First-principles data

We ran r²SCAN+rVV10 + harmonic transition-state theory on rescaled rev-vdW-DF2 geometries and vibrations on inward diffusion of S at the Ta(110) surface (1.6 S atoms/nm², from its most stable site up to 2.15 Å deep to that 2.15 to 4.3 Å deep) (remark: not checked against measurements; a host atom moved far off its site; the saddle leads to a state with a displaced host atom) and found that its log10 of the rate constant in s⁻¹ (200 °C) is -9.2, its log10 of the rate constant in s⁻¹ (300 °C) is -5.4 and its log10 of the rate constant in s⁻¹ (400 °C) is -2.7. When W at the Rh(111)/TaN(0001) coincidence interface with N-terminated WC-type TaN (energetically preferred site, 1.00 nm² of interface per solute atom, 16:13 surface cells matched at 13.9°, mismatch strain of 1.5% and 1.5% taken up by TaN) is calculated with r²SCAN (remark: an idealized interface, with no sites tried inside the TaN), the shortest W-Rh distance from the solute is 2.64 Å, the Bader charge of the W solute is 1.22 e, the Hirshfeld magnetic moment of the W solute is 0.00 μB and the Voronoi volume of the W solute is 13.4 Å³. We ran r²SCAN on substitutional N on an O site near the amorphous Al<sub>2</sub>O<sub>3</sub>/amorphous InGaZnO<sub>4</sub> interface (0.6 Å into the a-InGaZnO<sub>4</sub> from interface 2) (remark: one site in one model; the glass itself may hold the carrier; includes a wider rearrangement of the stack; an unsure charge correction; its depth differs with its charge; the same calculation in HSE06 missed its lab check) and found that its transition level above valence band of amorphous InGaZnO4 (+5/+1) is 0.81 eV. We ran DD-PBE0 on Cl on O's site in amorphous InGaZnO4 (cooled at 270 K/ps) (at an O site originally bonded to Zn at 1.87 Å, Zn at 1.98 Å, In at 2.08 Å, In at 2.22 Å) (remark: a learned potential made the glass; not checked against measurements; one site in one model; one of its charges may have a lower form; includes a lasting rearrangement of the glass) and found that its transition level below conduction band (+1/-1) is -0.28 eV. We ran optB88-vdW//rev-vdW-DF2 on the TaF<sub>5</sub> adsorbate on the Al termination of Al<sub>3</sub>Ta(110) with an existing CH<sub>3</sub>CH(CH<sub>2</sub>)CH<sub>3</sub> adlayer (3.6 CH<sub>3</sub>CH(CH<sub>2</sub>)CH<sub>3</sub> nm⁻²) (lateral cell area: 1.4 nm²) (remark: the same calculation in rev-vdW-DF2 missed its lab check on clean surfaces; the layer rearranges into a higher form than its reference, and a lower one may exist; an adsorbed state may be short-lived) and found that its adsorption energy (negative if bound) is -1.38 eV and its change in adsorption energy from the clean surface (positive if weaker) is 0.96 eV. We ran rev-vdW-DF2 on the band of the rock of SiH3 bonded to Si (mixed with the rock of SiH3 bonded to Ge; 2 modes per cell) at the reacting site after the step Si2H6(g) → SiH3* + SiH3* (at two bonded surface atoms (bare Si and bare Ge)) on otherwise hydrogen-covered silicon (110) face (A<sub>cell</sub> = 1.3 nm²) (remark: the product may have lower forms) and found that its harmonic wavenumber (intensity-weighted mean) is 511 cm-1. When the ligand-exchange pathway from Ti(CH<sub>3</sub>)<sub>2</sub>Cl<sub>2</sub> + Al(CH<sub>3</sub>)<sub>3</sub> to Ti(CH<sub>3</sub>)<sub>3</sub>Cl + Al(CH<sub>3</sub>)<sub>2</sub>Cl in the gas phase is calculated with transition-state theory with Eckart tunneling on PBE0-D3(BJ)//ωB97X-D3(BJ) (remark: not checked against measurements; a lower saddle may exist; overstated, as the saddle lies below the reactants), the log10 of the rate constant in cm³ molecule⁻¹ s⁻¹ (100 °C, high-pressure limit) is -11.9, the log10 of the rate constant in cm³ molecule⁻¹ s⁻¹ (200 °C, high-pressure limit) is -12.4, the log10 of the rate constant in cm³ molecule⁻¹ s⁻¹ (300 °C, high-pressure limit) is -12.9 and the log10 of the rate constant in cm³ molecule⁻¹ s⁻¹ (400 °C, high-pressure limit) is -13.1. We ran r²SCAN on HSE06 geometries on a complex of the C self-interstitial and antisite Si on the C sublattice in 4H-SiC (space group P6<sub>3</sub>mc) (4H polytype, charge +1, spin 1/2, on the quasi-cubic site of C, about Cs symmetry, nucleus: C with 4 Si at 1.82 to 1.87 Å, 2.7 Å from the atom with the most spin, mean of 2 alike) (remark: this charge is never the stable one; in a test radical the isotropic part was over 25% off the all-electron value) and found that its isotropic ¹³C hyperfine coupling a is 14.0 MHz and its axial ¹³C hyperfine coupling b (A∥ = a + 2b) is 2.04 MHz.